Relaxed structures from a DFT study of interstitial H near the interface of HfO2/SiO2 on Si(110)

They can include metastable forms and reference structures, such as a clean host or a free molecule. Learned potentials proposed many of the starting structures, and made any amorphous part.

A periodic cell (H5Hf34O130Si122, charge +1), relaxed in r2SCAN:
291
Lattice="10.8885 0 0 0 11.549 0 -0.6497 0.8591 35.8661" pbc="T T T"
Si 2.395 5.846 0.156
Si 8.014 5.992 0.248
Si 6.702 7.966 0.241
Si 2.539 9.86 0.24
Si 6.754 3.953 0.322
Si 1.178 7.904 0.307
Si 7.897 10.026 0.322
Si 2.577 2.128 0.45
Si 1.223 0.22 0.546
Si 6.491 0.366 0.51
Si 8.093 2.041 0.5
Si 1.099 3.935 0.517
Si 3.921 5.956 2.067
Si 5.299 7.901 2.168
Si 3.882 9.794 2.213
Si 5.35 4.063 2.253
Si 9.329 5.971 2.25
Si 10.718 7.907 2.27
Si 9.323 9.843 2.254
Si 5.175 0.2 2.39
Si 10.757 0.162 2.437
Si 9.43 2.091 2.401
Si 3.927 2.175 2.357
Si 10.688 4.048 2.427
Si 2.585 5.98 4.099
Si 6.613 7.886 4.146
Si 6.635 0.179 4.231
Si 7.98 2.112 4.243
Si 6.657 4.065 4.208
Si 8.004 5.989 4.191
Si 1.183 7.885 4.197
Si 2.562 9.787 4.188
Si 7.988 9.8 4.196
Si 1.241 0.179 4.29
Si 2.537 2.152 4.25
Si 1.201 4.082 4.289
Si 5.275 0.192 6.139
Si 10.717 0.187 6.147
Si 3.931 2.13 6.14
Si 5.282 4.058 6.117
Si 3.91 5.973 6.079
Si 9.355 5.983 6.125
Si 5.276 7.885 6.083
Si 10.736 7.888 6.14
Si 3.93 9.807 6.117
Si 9.354 9.805 6.131
Si 9.363 2.124 6.164
Si 10.717 4.062 6.205
Si 6.635 4.048 8.044
Si 7.986 5.98 8.034
Si 6.605 7.885 8.018
Si 1.221 11.735 8.02
Si 6.628 0.199 8.06
Si 2.567 2.125 8.057
Si 7.996 2.126 8.094
Si 1.206 4.047 8.127
Si 2.575 5.96 8.052
Si 1.225 7.897 8.053
Si 2.581 9.817 8.059
Si 7.971 9.803 8.055
Si 9.408 5.993 9.903
Si 5.245 7.883 9.944
Si 10.692 11.724 9.86
Si 3.893 2.133 10.007
Si 9.402 2.121 10.004
Si 5.303 4.029 9.988
Si 3.91 5.931 10.019
Si -0.138 7.912 9.963
Si 3.906 9.822 10.031
Si 9.351 9.807 9.967
Si 5.268 11.745 9.982
Si -0.165 4.07 10.059
Si 2.327 2.169 11.819
Si 6.86 4.017 11.782
Si 8.095 5.996 11.808
Si 6.7 7.87 11.772
Si 1.104 11.718 11.755
Si 6.701 11.757 11.842
Si 1.231 7.868 11.883
Si 8.047 9.804 11.942
Si 8.119 2.058 11.98
Si 2.533 5.938 11.974
Si 2.515 9.84 11.973
Si 1.008 4.078 12.132
Si 3.916 2.301 13.441
Si 5.386 4.124 13.513
Si 5.195 0.395 13.602
Si 5.392 8.005 13.678
Si -0.151 11.72 13.706
Si 4.059 6.011 13.779
Si 9.277 6.006 13.825
Si -0.068 7.788 13.804
Si 4.085 9.909 13.753
Si 9.488 9.686 13.858
Si 9.206 1.906 14.125
Si 10.43 3.995 14.168
O 1.216 11.873 14.688
H 5.808 0.756 14.887
H 8.277 6.223 14.908
O 6.364 8.329 14.957
O 3.37 2.714 15.169
O 5.67 3.954 15.189
O 0.861 7.816 15.199
O 3.5 5.434 15.283
O 8.754 9.334 15.301
O 8.217 1.491 15.405
O 3.883 9.719 15.389
O 0.263 4.213 15.668
H 3.206 1.974 15.778
Si 4.212 4.105 15.902
Si 7.267 9.234 15.944
O 6.834 10.799 16.088
Si 1.205 11.53 16.257
O 0.401 10.15 16.421
Si 7.603 0.587 16.636
Si 0.923 8.622 16.593
Si 3.451 9.949 16.909
O 2.698 11.403 16.875
O 0.501 1.176 17.017
Si -0.142 4.505 17.204
O 2.418 8.726 17.207
O 9.393 5.394 17.34
O 4.082 3.87 17.448
O 7.165 8.507 17.362
O 6.508 1.412 17.531
O 8.782 11.653 17.637
O -0.039 7.998 17.695
O 10.397 3.175 18.047
O 1.055 5.258 17.996
O 4.519 9.984 18.118
Si 0.464 1.944 18.424
O 7.04 5.896 18.627
Si 8.63 5.765 18.7
O 1.934 2.324 19.004
Si 6.503 1.807 19.122
O 8.976 7.339 19.158
Hf 6.846 7.946 19.203
O 7.293 3.178 19.331
Si 10.477 8.002 19.252
Hf 3.648 3.726 19.408
Hf 9.111 11.135 19.506
O -0.114 1.016 19.649
Si 1.242 5.543 19.608
O 4.769 7.93 19.659
Si 4.228 9.509 19.672
O 4.996 2.06 19.764
O 2.83 5.583 19.83
O 7.715 9.632 19.888
O 7.258 0.621 19.977
O 0.579 6.979 20.006
O 10.383 9.451 19.965
O 8.994 4.993 20.078
O 2.731 9.83 20.136
O 0.576 4.357 20.474
O 5.021 4.8 20.509
Hf 6.999 4.559 20.731
O 5.238 10.136 20.763
O 6.708 6.733 21.011
Hf 1.608 1.464 21.092
O 2.996 2.968 21.155
Hf 4.497 6.666 21.444
O 9.038 11.302 21.536
Hf 6.918 10.778 21.634
O 3.178 12.042 21.806
Hf 10.097 4.67 21.926
Hf 4.592 2.113 22.02
O 3.089 7.981 22.016
O 0.724 11.21 21.995
O 6.392 3.069 22.057
O 9.553 7.453 22.087
Hf 10.001 9.443 22.24
Hf 2.493 10.008 22.158
O 8.077 5.036 22.527
O 7.803 9.217 22.601
O 5.657 12.017 22.64
O 9.451 2.888 22.688
O 1.019 2.173 22.834
O 3.408 5.587 22.797
Hf 7.744 7.134 22.82
O 0.529 5.551 22.987
O 0.95 8.792 22.954
O 5.613 7.42 23.104
Hf 10.138 0.892 23.245
Hf 1.782 6.986 23.462
O 3.755 2.905 23.736
Hf 7.58 2.925 23.754
O 3.789 10.028 23.77
O 8.228 0.988 23.881
O 9.794 10.501 23.897
O 5.982 4.697 24.444
Hf 4.016 4.855 24.55
Hf 4.888 8.503 24.64
O 6.298 10.131 24.626
Hf 4.978 11.684 24.599
O 6.047 1.89 24.792
Hf 1.91 2.306 24.762
O 8.342 6.743 24.754
O 3.341 7.129 24.829
O 0.187 1.161 25.018
O 3.136 0.777 25.266
O 2.081 4.29 25.279
O 0.692 6.816 25.357
Hf 8.283 10.536 25.422
O 7.963 3.531 25.648
Hf 7.155 5.457 26.02
O 5.867 7.092 26.003
O 9.733 9.226 26.009
Hf 9.806 7.345 26.126
O 8.872 12.036 26.487
O 4.523 9.251 26.612
O 5.29 11.818 26.649
Hf 6.447 2.354 26.744
O 3.89 5.429 26.657
Hf 1.744 5.688 26.822
O 1.599 2.053 26.893
O 7.378 9.816 27.074
Hf -0.105 12.072 27.058
O 4.399 2.576 27.177
O 8.582 6.149 27.334
Hf 3.259 0.802 27.424
O 6.229 4.289 27.401
O 1.741 10.847 27.384
Hf 4.467 7.348 27.476
O 0.14 4.664 27.57
O 2.457 7.561 27.61
Hf 5.747 10.21 27.943
O -0.104 7.403 27.98
Hf 1.122 9.049 28.267
Hf 4.396 4.184 28.423
O 6.802 1.685 28.535
O -0.43 1.754 28.496
O 2.457 4.563 28.482
O -0.512 10.449 28.465
Hf 1.036 3.047 28.711
Hf 9.77 5.672 28.983
O 4.9 6.061 29.038
O 5.369 8.506 28.953
O 4.303 11.444 29.023
O 2.639 1.838 29.265
O 8.014 11.305 29.62
O 8.251 4.627 29.736
Si 9.474 10.63 29.81
Si 7.303 1.173 29.971
O 0.191 4.343 30.136
O 1.728 8.977 30.079
O 4.689 3.296 30.307
O 9.134 9.159 30.283
Hf 4.106 1.145 30.602
O 8.346 2.194 30.636
O 9.753 6.75 30.644
Hf 5.351 7.209 30.653
O 6.032 0.916 30.929
O -0.509 11.452 30.861
Si 8.17 3.745 31.081
O 7.219 7.496 31.073
Si 8.775 7.895 31.198
O 3.985 8.401 31.375
Si 2.39 8.479 31.49
O 0.415 2.295 31.611
Si 0.05 3.883 31.703
Si 5.187 4.04 31.713
O 4.81 5.584 31.721
O 6.784 3.9 31.89
O 1.798 7.021 31.88
Si -0.24 0.878 32.105
O 9.391 4.08 32.119
O 3.278 11.758 32.113
O 1.107 4.639 32.663
O 9.018 8.362 32.73
O 1.981 9.486 32.677
O 4.415 3.074 32.795
O 9.269 1.106 32.913
Si 2.264 11.011 33.128
O 0.84 11.766 33.092
Si 1.291 6.185 33.156
O -0.175 6.625 33.648
Si 9.587 7.688 34.061
Si 4.343 3.04 34.426
Si 8.955 1.147 34.487
O 2.278 6.403 34.45
O 2.741 10.944 34.691
O 8.13 2.487 34.903
O 2.799 3.054 34.906
O 5.105 4.394 34.926
O 8.418 6.893 34.851
H 5.139 8.801 34.924
O 8.179 11.323 34.889
O 5.024 1.675 34.99
O -0.634 8.835 34.99
O -0.515 1.261 35.217
H -0.505 4.62 35.252

A periodic cell (H5Hf34O130Si122, charge +1), relaxed in r2SCAN:
291
Lattice="10.8885 0 0 0 11.549 0 -0.6497 0.8591 35.8661" pbc="T T T"
Si 2.391 5.859 0.164
Si 2.536 9.874 0.243
Si 6.753 3.97 0.345
Si 8.012 6.007 0.27
Si 1.172 7.918 0.313
Si 6.703 7.983 0.254
Si 7.897 10.045 0.333
Si 6.49 0.385 0.52
Si 2.576 2.147 0.466
Si 8.095 2.057 0.51
Si 1.094 3.95 0.533
Si 1.223 0.237 0.554
Si 3.917 5.973 2.08
Si 5.296 7.919 2.179
Si 3.877 9.812 2.223
Si 5.348 4.08 2.279
Si 9.325 5.99 2.273
Si 10.716 7.925 2.283
Si 9.321 9.863 2.268
Si 5.171 0.218 2.4
Si 10.757 0.182 2.449
Si 9.426 2.11 2.417
Si 3.924 2.193 2.377
Si 10.685 4.067 2.445
Si 2.583 6 4.117
Si 6.628 0.198 4.244
Si 6.65 4.086 4.239
Si 7.998 6.01 4.214
Si 1.179 7.904 4.213
Si 6.607 7.907 4.159
Si 2.558 9.808 4.201
Si 7.985 9.821 4.211
Si 1.238 0.201 4.305
Si 7.974 2.132 4.26
Si 2.536 2.173 4.273
Si 1.198 4.103 4.306
Si 3.905 5.997 6.102
Si 9.348 6.004 6.149
Si 5.272 7.909 6.097
Si 3.921 9.828 6.136
Si 9.351 9.828 6.146
Si 5.268 0.215 6.154
Si 10.712 0.211 6.164
Si 9.357 2.148 6.182
Si 3.924 2.154 6.169
Si 5.277 4.08 6.157
Si 10.712 4.085 6.221
Si 10.731 7.909 6.158
Si 1.214 0.216 8.039
Si 6.605 7.91 8.028
Si 6.626 0.226 8.07
Si 2.561 2.153 8.09
Si 7.994 2.153 8.116
Si 1.198 4.072 8.145
Si 6.629 4.071 8.094
Si 2.567 5.982 8.077
Si 7.982 6.002 8.063
Si 1.207 7.916 8.082
Si 2.565 9.839 8.078
Si 7.971 9.831 8.071
Si 9.388 6.004 9.947
Si 5.232 7.909 9.942
Si 10.694 11.764 9.885
Si 3.88 2.156 10.047
Si 9.396 2.157 10.029
Si 5.285 4.047 10.044
Si 3.904 5.96 10.048
Si -0.158 7.935 9.998
Si 9.349 9.848 9.985
Si 3.9 9.851 10.039
Si 5.258 11.776 9.981
Si -0.157 4.098 10.088
Si 6.698 7.894 11.75
Si 1.113 11.768 11.779
Si 6.67 11.792 11.846
Si 2.381 2.21 11.897
Si 6.805 3.974 11.882
Si 8.052 5.986 11.854
Si 1.237 7.916 11.901
Si 8.015 9.832 11.935
Si 8.135 2.052 12.025
Si 2.531 5.983 12.004
Si 2.528 9.892 11.986
Si 1.03 4.102 12.158
Si 5.214 0.476 13.639
Si 5.416 8.153 13.639
Si -0.153 11.642 13.721
Si 5.591 4.529 13.759
Si 9.284 6.007 13.842
Si 4.05 6.259 13.801
Si -0.078 7.799 13.805
Si 9.441 9.663 13.835
Si 4.099 10.008 13.77
Si 3.544 2.027 13.882
Si 9.263 1.883 14.153
Si 10.448 3.996 14.173
O 4.319 3.447 14.47
O 1.189 11.568 14.716
H 5.928 0.808 14.874
H 8.318 6.239 14.95
O 6.376 8.358 14.945
H 2.709 1.779 15.067
O 0.827 7.857 15.206
O 8.765 9.326 15.308
O 8.257 1.495 15.422
O 6.039 4.715 15.379
O 3.6 5.779 15.376
O 3.892 9.764 15.392
O 0.286 4.223 15.664
Si 4.482 4.509 15.909
Si 7.279 9.236 15.954
O 6.855 10.801 16.097
Si 1.19 11.437 16.32
Si 7.635 0.58 16.641
Si 0.929 8.575 16.645
O 0.352 10.095 16.636
O 0.508 1.178 16.937
Si 3.458 9.902 16.924
O 2.652 11.31 16.987
Si -0.144 4.477 17.201
O 2.459 8.641 17.172
O 4.146 3.927 17.325
O 9.39 5.363 17.332
O 7.175 8.489 17.36
O 6.547 1.419 17.52
O 8.809 11.636 17.637
O 0.036 7.854 17.745
O 10.386 3.133 18.018
O 1.049 5.202 18.015
O 4.554 9.924 18.109
Si 0.489 1.918 18.362
O 7.044 5.877 18.625
Si 8.634 5.74 18.692
O 1.957 2.328 18.934
Si 6.54 1.791 19.112
O 8.983 7.313 19.155
Hf 6.86 7.93 19.202
O 7.329 3.16 19.335
Hf 3.682 3.694 19.315
Si 10.502 7.928 19.287
Hf 9.153 11.089 19.492
O -0.06 0.975 19.595
Si 1.239 5.457 19.628
O 5.021 2.048 19.721
O 4.777 7.889 19.656
Si 4.25 9.473 19.665
O 2.83 5.516 19.811
O 7.749 9.607 19.884
O 7.283 0.597 19.963
O 10.417 9.394 19.969
O 9.008 4.976 20.073
O 0.558 6.878 20.07
O 2.753 9.799 20.119
O 0.579 4.258 20.486
O 5.033 4.779 20.457
Hf 7.007 4.545 20.722
O 5.27 10.098 20.748
O 6.718 6.714 21.008
Hf 1.612 1.48 21.05
O 3.019 2.962 21.084
Hf 4.504 6.637 21.429
O 9.064 11.281 21.515
Hf 6.936 10.774 21.622
O 3.177 12.04 21.76
Hf 10.1 4.647 21.923
Hf 4.591 2.106 21.983
O 6.391 3.058 22.046
O 3.097 7.959 22.002
O 0.734 11.204 21.977
O 9.555 7.44 22.092
Hf 2.494 10.001 22.131
Hf 10.009 9.426 22.238
O 8.079 5.019 22.521
O 7.812 9.211 22.604
O 5.652 12.007 22.613
O 9.454 2.872 22.69
O 1.03 2.164 22.808
O 3.413 5.562 22.78
Hf 7.747 7.119 22.818
O 0.961 8.779 22.939
O 0.538 5.531 22.974
O 5.615 7.398 23.094
Hf 10.15 0.877 23.223
Hf 1.787 6.972 23.443
O 3.759 2.887 23.705
Hf 7.58 2.903 23.744
O 3.785 10.017 23.745
O 8.222 0.957 23.839
O 9.813 10.494 23.891
O 5.984 4.675 24.438
Hf 4.02 4.838 24.534
Hf 4.884 8.491 24.619
O 6.287 10.122 24.61
Hf 4.968 11.676 24.573
Hf 1.908 2.297 24.736
O 8.344 6.713 24.747
O 6.054 1.868 24.785
O 3.341 7.108 24.815
O 0.186 1.161 24.999
O 3.127 0.77 25.244
O 2.087 4.277 25.261
O 0.692 6.804 25.345
Hf 8.276 10.53 25.396
O 7.962 3.51 25.638
Hf 7.154 5.438 26.015
O 5.869 7.079 25.988
O 9.703 9.203 25.987
Hf 9.804 7.326 26.118
O 8.874 12.031 26.458
O 3.897 5.413 26.643
O 4.515 9.235 26.588
O 5.263 11.804 26.628
Hf 6.447 2.334 26.736
Hf 1.751 5.676 26.801
O 1.596 2.049 26.876
Hf -0.109 12.071 27.042
O 7.369 9.836 27.061
O 4.401 2.565 27.173
O 8.579 6.135 27.329
Hf 3.25 0.795 27.406
O 6.236 4.266 27.401
O 1.737 10.838 27.366
Hf 4.465 7.336 27.457
O 0.142 4.668 27.559
O 2.452 7.548 27.597
Hf 5.73 10.207 27.92
O -0.118 7.41 27.979
Hf 1.121 9.042 28.26
Hf 4.398 4.175 28.416
O 6.807 1.628 28.515
O -0.436 1.756 28.477
O 2.459 4.555 28.468
O -0.508 10.454 28.457
Hf 1.034 3.044 28.695
O 5.356 8.501 28.933
Hf 9.77 5.669 28.98
O 4.906 6.054 29.023
O 4.29 11.434 29.009
O 2.632 1.833 29.253
O 8.252 4.618 29.725
O 8.025 11.28 29.651
Si 9.497 10.63 29.817
Si 7.303 1.15 29.966
O 0.194 4.337 30.128
O 1.733 8.974 30.072
O 4.681 3.289 30.308
O 9.207 9.153 30.305
Hf 4.099 1.137 30.586
O 8.339 2.184 30.622
Hf 5.356 7.213 30.632
O 9.749 6.732 30.652
O 6.024 0.906 30.916
O -0.489 11.47 30.857
O 7.225 7.526 31.036
Si 8.169 3.735 31.069
Si 8.785 7.894 31.197
O 3.989 8.397 31.366
Si 2.395 8.482 31.486
O 0.425 2.3 31.623
Si 0.051 3.887 31.698
Si 5.188 4.041 31.709
O 4.824 5.589 31.705
O 6.785 3.89 31.881
O 1.797 7.03 31.887
Si -0.234 0.886 32.112
O 9.389 4.072 32.108
O 3.275 11.771 32.113
O 1.101 4.649 32.662
O 8.996 8.345 32.74
O 1.992 9.495 32.671
O 4.415 3.101 32.811
O 9.272 1.114 32.919
Si 2.266 11.018 33.13
O 0.838 11.766 33.103
Si 1.287 6.193 33.161
O -0.179 6.63 33.657
Si 9.581 7.689 34.072
Si 4.342 3.065 34.439
Si 8.958 1.164 34.493
O 2.272 6.41 34.459
O 2.741 10.949 34.694
O 8.131 2.502 34.912
O 2.799 3.077 34.923
O 8.421 6.896 34.877
H 5.142 8.815 34.936
O 8.183 11.341 34.903
O 5.022 1.697 35.002
O 5.101 4.416 34.95
O 10.25 8.844 34.993
O -0.513 1.284 35.224
H -0.51 4.631 35.269

A periodic cell (H5Hf34O130Si122, charge +1), relaxed in r2SCAN:
291
Lattice="10.8885 0 0 0 11.549 0 -0.6497 0.8591 35.8661" pbc="T T T"
Si 2.398 5.848 0.154
Si 8.015 5.994 0.249
Si 6.704 7.968 0.243
Si 2.542 9.861 0.239
Si 6.756 3.955 0.324
Si 1.18 7.906 0.306
Si 7.899 10.028 0.321
Si 2.579 2.13 0.446
Si 1.227 0.221 0.548
Si 6.494 0.368 0.509
Si 8.097 2.042 0.5
Si 1.101 3.937 0.516
Si 3.924 5.958 2.066
Si 5.302 7.903 2.17
Si 3.884 9.797 2.214
Si 5.353 4.064 2.255
Si 9.332 5.974 2.25
Si 10.721 7.909 2.27
Si 9.326 9.845 2.253
Si 5.178 0.202 2.388
Si 10.76 0.164 2.441
Si 9.432 2.094 2.402
Si 3.929 2.176 2.353
Si 10.69 4.051 2.426
Si 2.59 5.982 4.099
Si 6.615 7.889 4.149
Si 6.638 0.181 4.229
Si 7.983 2.115 4.245
Si 2.54 2.155 4.244
Si 6.659 4.068 4.211
Si 8.006 5.992 4.191
Si 1.187 7.887 4.196
Si 2.564 9.79 4.189
Si 7.992 9.803 4.197
Si 1.244 0.182 4.296
Si 1.204 4.085 4.287
Si 5.278 0.195 6.137
Si 3.933 2.133 6.13
Si 5.286 4.06 6.122
Si 3.914 5.976 6.08
Si 9.357 5.987 6.124
Si 5.278 7.889 6.087
Si 10.74 7.891 6.138
Si 3.932 9.81 6.12
Si 9.358 9.807 6.132
Si 10.719 0.19 6.156
Si 9.366 2.127 6.167
Si 10.721 4.067 6.203
Si 2.571 2.129 8.044
Si 7.986 5.986 8.031
Si 6.606 7.891 8.023
Si 1.223 11.739 8.032
Si 6.632 0.201 8.057
Si 8 2.128 8.096
Si 1.211 4.052 8.123
Si 6.639 4.051 8.053
Si 2.581 5.965 8.054
Si 1.228 7.901 8.053
Si 2.583 9.821 8.064
Si 7.976 9.807 8.055
Si 9.405 6 9.899
Si 10.692 11.724 9.879
Si 3.905 2.135 9.979
Si 9.407 2.127 10.008
Si 5.31 4.031 10
Si 3.918 5.935 10.021
Si -0.137 7.916 9.962
Si 5.25 7.891 9.954
Si 3.908 9.829 10.035
Si 9.349 9.808 9.973
Si 5.277 11.747 9.979
Si -0.166 4.078 10.052
Si 2.359 2.185 11.782
Si 6.843 4.026 11.817
Si 8.08 5.999 11.795
Si 6.689 7.875 11.798
Si 1.141 11.733 11.76
Si 1.242 7.866 11.874
Si 6.687 11.763 11.856
Si 8.105 2.064 11.973
Si 2.552 5.943 11.978
Si 2.53 9.835 11.993
Si 8.048 9.817 11.952
Si 1.021 4.082 12.109
Si 3.855 2.338 13.489
Si 5.359 4.105 13.545
Si 5.171 0.438 13.599
Si -0.212 11.767 13.646
Si 5.379 7.993 13.712
Si 4.038 5.993 13.822
Si 9.259 6.011 13.804
Si -0.055 7.757 13.793
Si 4.114 9.927 13.768
Si 9.517 9.676 13.871
Si 9.178 1.948 14.129
Si 10.44 4.019 14.143
H 1.725 1.461 14.711
O 1.299 0.571 14.781
H 5.82 0.768 14.873
H 8.278 6.222 14.905
O 3.174 2.7 15.02
O 6.381 8.329 14.97
O 5.526 3.861 15.216
O 0.863 7.696 15.197
O 3.413 5.402 15.268
O 8.778 9.356 15.309
O 8.233 1.496 15.421
O 3.862 9.784 15.405
O 0.268 4.222 15.643
Si 3.984 3.946 15.82
Si 7.283 9.241 15.948
O 0.567 10.128 16.099
O 6.835 10.801 16.071
Si 1.277 11.531 16.36
Si 0.967 8.596 16.523
Si 7.595 0.583 16.64
Si 3.477 9.913 16.946
O 2.708 11.358 17.038
O 0.417 1.035 17.138
Si -0.127 4.522 17.179
O 2.438 8.677 17.193
O 9.408 5.407 17.326
O 3.888 3.803 17.398
O 7.197 8.523 17.369
O 6.504 1.401 17.535
O 8.76 11.627 17.647
O -0.079 8.189 17.653
O 10.411 3.176 17.996
O 1.059 5.291 17.964
O 4.56 9.924 18.137
Si 0.417 1.939 18.472
O 7.056 5.902 18.611
Si 8.645 5.773 18.69
O 1.893 2.291 19.032
Si 6.49 1.797 19.123
O 8.998 7.347 19.137
Hf 6.847 7.936 19.199
Si 10.477 8.057 19.216
O 7.301 3.156 19.333
Hf 3.632 3.713 19.367
Hf 9.069 11.146 19.533
Si 1.257 5.587 19.574
O -0.197 1.069 19.717
O 4.982 2.063 19.75
O 4.774 7.905 19.671
Si 4.232 9.481 19.697
O 2.841 5.591 19.811
O 0.621 7.048 19.924
O 7.691 9.62 19.918
O 7.22 0.604 19.992
O 10.361 9.48 19.977
O 8.991 4.993 20.065
O 2.728 9.815 20.124
O 0.568 4.42 20.444
O 5.024 4.788 20.474
Hf 6.999 4.549 20.716
O 5.214 10.106 20.812
O 6.715 6.719 21.004
Hf 1.602 1.458 21.102
O 2.983 2.969 21.14
Hf 4.497 6.642 21.435
O 9.011 11.293 21.562
Hf 6.902 10.757 21.672
O 3.176 12.037 21.806
Hf 10.098 4.67 21.915
Hf 4.58 2.123 22.005
O 3.091 7.968 22.01
O 0.722 11.202 21.994
O 6.383 3.072 22.052
O 9.555 7.439 22.072
Hf 9.998 9.435 22.245
Hf 2.494 9.998 22.152
O 8.079 5.025 22.517
O 7.815 9.2 22.627
O 5.649 12.03 22.639
O 9.445 2.882 22.674
O 1.013 2.178 22.837
O 3.407 5.573 22.794
Hf 7.748 7.118 22.816
O 0.951 8.782 22.949
O 0.528 5.545 22.984
O 5.617 7.408 23.096
Hf 10.132 0.892 23.244
Hf 1.785 6.978 23.459
O 3.752 2.901 23.732
Hf 7.576 2.924 23.748
O 3.783 10.022 23.767
O 8.226 0.986 23.889
O 9.804 10.5 23.902
O 5.985 4.692 24.44
Hf 4.019 4.849 24.548
Hf 4.891 8.498 24.628
O 6.295 10.14 24.601
Hf 4.967 11.69 24.591
O 8.351 6.724 24.748
O 6.044 1.891 24.793
Hf 1.905 2.308 24.761
O 3.347 7.123 24.823
O 0.181 1.166 25.018
O 3.127 0.777 25.264
O 2.082 4.29 25.278
O 0.696 6.814 25.354
Hf 8.282 10.537 25.412
O 7.965 3.526 25.642
Hf 7.159 5.451 26.018
O 5.872 7.089 25.995
O 9.721 9.216 26.004
Hf 9.808 7.338 26.122
O 8.871 12.031 26.487
O 4.526 9.246 26.6
O 5.281 11.814 26.641
Hf 6.45 2.348 26.742
O 3.894 5.426 26.654
Hf 1.747 5.687 26.821
O 1.598 2.055 26.893
O 7.37 9.818 27.06
Hf -0.107 12.073 27.056
O 4.402 2.573 27.178
O 8.582 6.148 27.334
Hf 3.257 0.801 27.421
O 6.234 4.282 27.4
O 1.741 10.846 27.38
Hf 4.471 7.346 27.466
O 0.142 4.664 27.568
O 2.46 7.561 27.605
Hf 5.742 10.21 27.933
O -0.101 7.4 27.978
Hf 1.125 9.047 28.263
Hf 4.399 4.182 28.42
O 6.804 1.665 28.53
O -0.43 1.755 28.495
O 2.459 4.562 28.481
O -0.509 10.449 28.462
Hf 1.037 3.046 28.71
O 5.366 8.506 28.946
Hf 9.771 5.67 28.982
O 4.907 6.061 29.031
O 4.301 11.441 29.019
O 2.639 1.837 29.265
O 8.019 11.295 29.628
O 8.254 4.621 29.732
Si 9.483 10.628 29.811
Si 7.305 1.164 29.969
O 0.194 4.343 30.135
O 1.731 8.976 30.076
O 4.692 3.293 30.305
O 9.159 9.154 30.285
Hf 4.108 1.142 30.598
O 8.346 2.188 30.632
O 9.753 6.743 30.647
Hf 5.354 7.211 30.645
O 6.033 0.91 30.926
O -0.5 11.454 30.861
Si 8.172 3.739 31.077
O 7.222 7.505 31.062
Si 8.78 7.894 31.196
O 3.988 8.399 31.372
Si 2.393 8.48 31.488
O 0.421 2.295 31.612
Si 0.052 3.883 31.702
Si 5.191 4.039 31.709
O 4.817 5.585 31.714
O 6.788 3.896 31.887
O 1.8 7.022 31.879
Si -0.235 0.879 32.105
O 9.392 4.075 32.116
O 3.281 11.759 32.112
O 1.107 4.64 32.663
O 9.015 8.359 32.731
O 1.984 9.487 32.674
O 4.418 3.079 32.795
O 9.274 1.108 32.914
Si 2.267 11.012 33.127
O 0.844 11.767 33.095
Si 1.293 6.186 33.155
O -0.172 6.627 33.649
Si 9.588 7.688 34.061
Si 4.345 3.043 34.424
O 2.28 6.404 34.449
Si 8.958 1.148 34.487
O 2.745 10.943 34.69
O 8.134 2.488 34.903
O 2.8 3.055 34.902
O 5.105 4.396 34.929
O 8.42 6.893 34.852
H 5.14 8.803 34.927
O 8.179 11.324 34.886
O 5.026 1.678 34.989
O -0.632 8.837 34.99
O -0.516 1.258 35.223
H -0.503 4.622 35.251
